DFT results

Compound, lab value, Method, Bulk elastic modulus [GPa]
gray tin (elemental tin), bulk modulus = 42.5 GPa (semiconducting form), rev-vdW-DF2, 38